Simulation summary

Calculations on Ca3MgS3O in Amm2 with DFT (PBEsol) yield a static dielectric constant of 11.
With DFT (PBEsol), we obtain for SnSc<sub>2</sub>N in R-3m, rhombohedral an elastic constant C13 of 55.48 GPa, an elastic constant C33 of 226.8 GPa, an elastic constant C44 of 62.85 GPa, a Poisson's ratio (Hill average) of 0.235, a longitudinal speed of sound in a polycrystal of 6.209 km/s and a transverse speed of sound in a polycrystal of 3.652 km/s.
With PBEsol+DMFT, we obtain for Pb substituting for Sn in VSnPt2Se8 in P2/m (1 in 4) (remark: doubtful: the cells may differ in a second way, such as a distortion that only some of them made, so their differences needn't come from the stated change) a largest lasting moment of a d shell in the paramagnet of 1.139 μB and a largest instantaneous moment of a d shell of 2.083 μB.
Calculations on Pt<sub>3</sub>PdFe in P-1, triclinic with r2SCAN meta-GGA yield a density of states within about 0.4 eV of the Fermi level of 0.773 states/eV per atom, a spin polarisation near the Fermi level of -23.73 % and a largest spin moment on one atom of 3.459 μB.